Q: What does r2SCAN+rVV10 give for monoclinic C$_4$H$_7$N$_3$O$_6$ (#14)?
A: The calculated bandgap energy is 3.33 eV.

Q: What does r2SCAN meta-GGA give for tetragonal Ca$_2$Sr (#129)?
A: The C$_{abs}$/V of a small sphere in water (400–700 nm) is 84 μm²/μm³ and the C$_{abs}$/V of a small sphere in water (700–1350 nm) is 6.6 μm²/μm³.

Task: estimate the r2SCAN meta-GGA result for trigonal CrHfAs$_2$ (#164).
Answer: maximum ρλ over the transport axes 52.3 ×10⁻¹⁶ Ω m²

Task: estimate the r2SCAN+rVV10 result for monoclinic Tl$_2$PoBr$_6$ (#14).
Answer: calculated smallest direct band-gap energy E$_g$,dir 2.80 eV and calculated band gap with SOC 1.76 eV

Q: What does r2SCAN + SOC give for NaAlSiS4 (Cmcm)?
A: The valence-band spin splitting is 0.00 meV, the valence-band linear Rashba/Dresselhaus spin-splitting coefficient is 0.00 eV Å, the magnitude of the conduction-band spin splitting is 0.00 meV and the conduction-band spin-splitting coefficient α is 0.00 eV Å.

Task: estimate the HSE06 hybrid DFT result for triclinic Fe$_7$Sb$_{10}$O$_{18}$Cl$_8$ (#2).
Answer: magnitude of the largest Fe magnetic moment within atomic spheres 3.44 Bohr magnetons

Task: estimate the r2SCAN meta-GGA result for tetragonal GaPt$_2$ScSr (#119).
Answer: calculated band gap with SOC 0.00 eV

Q: What does r2SCAN meta-GGA give for LaZrZn2 (P4/mmm)?
A: The ε″ (interband, 3 eV) is 11 and the ε″ (interband, 5 eV) is 5.6.